Calculated properties

| crystal | space group | system | theory | remark | result |
|---|---|---|---|---|---|
| ordered Hf0.5Zr0.5O2 | Pc | interstitial O, net spin 0 μB at charge +2 and 1 μB at charge +1, in a metastable form at charge +1 | DFT-r2SCAN | one charge is never the lowest (negative U); such values missed their lab check | accepting-mode phonon energy ħΩ for charge state +2, along the +2/+1 configuration coordinate 63 meV; Franck–Condon relaxation energy in charge state +1 after a vertical transition from charge state +2 3.42 eV; electron–phonon coupling strength (Huang–Rhys factor) in charge state +1, from the geometry of charge state +2 110; accepting-mode phonon energy ħΩ for charge state +1, along the +2/+1 configuration coordinate 31 meV |
| monoclinic zirconium(IV) oxide | - | Sr-on-Zr substitution, net spin 0 μB at charge 0 and 1 μB at charge -1, in a metastable form at charge 0 | HISS | one charge is never the lowest (negative U); such values missed their lab check | accepting-mode phonon energy ħΩ for charge state 0, along the 0/-1 configuration coordinate 58 meV; Franck–Condon relaxation energy in charge state -1 after a vertical transition from charge state 0 4.45 eV; electron–phonon coupling strength (Huang–Rhys factor) in charge state -1, from the geometry of charge state 0 120; accepting-mode phonon energy ħΩ for charge state -1, along the 0/-1 configuration coordinate 37 meV |
| bixbyite diindium trioxide | - | Mg-on-In substitution, on the In site with 6 O neighbours at a mean 2.19 Å, net spin 2 μB at charge +1 and 1 μB at charge 0 | DFT-r2SCAN | the same atoms are lower as another defect; one charge would lose its carrier to a band; such values missed their lab check | accepting-mode phonon energy ħΩ for charge state +1, along the +1/0 configuration coordinate 27 meV; Franck–Condon relaxation energy in charge state 0 after a vertical transition from charge state +1 0.29 eV; electron–phonon coupling strength (Huang–Rhys factor) in charge state 0, from the geometry of charge state +1 5.1; accepting-mode phonon energy ħΩ for charge state 0, along the +1/0 configuration coordinate 37 meV; emission bandwidth at 0 K for electron capture by a center of charge +1 0.33 eV |
| cubic scandium sesquioxide | Ia-3 | Mg-on-Sc substitution, on the Sc site with 6 O neighbours at a mean 2.12 Å, net spin 2 μB at charge +1 and 1 μB at charge 0 | DFT-HSE06 | the same atoms are lower as another defect; such values missed their lab check | accepting-mode phonon energy ħΩ for charge state +1, along the +1/0 configuration coordinate 40 meV; Franck–Condon relaxation energy in charge state 0 after a vertical transition from charge state +1 1.36 eV; electron–phonon coupling strength (Huang–Rhys factor) in charge state 0, from the geometry of charge state +1 26; accepting-mode phonon energy ħΩ for charge state 0, along the +1/0 configuration coordinate 48 meV |
| zincite (zinc monoxide) | - | complex of a Mg-on-Zn substitution and an O vacancy, net spin 1 μB at charge +1 and 0 μB at charge 0 | DFT-r2SCAN | one charge is never the lowest (negative U); the pair isn't bound at some charges; such values missed their lab check | accepting-mode phonon energy ħΩ for charge state +1, along the +1/0 configuration coordinate 13 meV; Franck–Condon relaxation energy in charge state 0 after a vertical transition from charge state +1 0.97 eV; electron–phonon coupling strength (Huang–Rhys factor) in charge state 0, from the geometry of charge state +1 40; accepting-mode phonon energy ħΩ for charge state 0, along the +1/0 configuration coordinate 20 meV |
| α-gallium mononitride | - | complex of an Al-on-Ga substitution and a P-on-N substitution, net spin 1 μB at charge +1 and 0 μB at charge 0 | HISS | the pair isn't bound at some charges; such values missed their lab check | accepting-mode phonon energy ħΩ for charge state +1, along the +1/0 configuration coordinate 38 meV; Franck–Condon relaxation energy in charge state 0 after a vertical transition from charge state +1 0.60 eV; electron–phonon coupling strength (Huang–Rhys factor) in charge state 0, from the geometry of charge state +1 12; accepting-mode phonon energy ħΩ for charge state 0, along the +1/0 configuration coordinate 45 meV; emission bandwidth at 0 K for electron capture by a center of charge +1 0.44 eV |
| wurtzite aluminium nitride | P63mc | interstitial N, net spin 1 μB at charge +2 and 2 μB at charge +1 | DFT-r2SCAN | one charge would lose its carrier to a band; such values missed their lab check | accepting-mode phonon energy ħΩ for charge state +2, along the +2/+1 configuration coordinate 38 meV; Franck–Condon relaxation energy in charge state +1 after a vertical transition from charge state +2 1.10 eV; electron–phonon coupling strength (Huang–Rhys factor) in charge state +1, from the geometry of charge state +2 18; accepting-mode phonon energy ħΩ for charge state +1, along the +2/+1 configuration coordinate 57 meV; emission bandwidth at 0 K for electron capture by a center of charge +2 0.65 eV |